First-principles data

## perovskite CaTiO3 with 1 Ca replaced by Pb in a supercell of 8 formula units, stress-free
LDA results
remark: not checked against measurements; the perovskite cell's tilts and polarity may come from its cation order
energy measured from the phase-separated perovskites 0.875 CaTiO3 + 0.125 PbTiO3: 50.2 meV per formula unit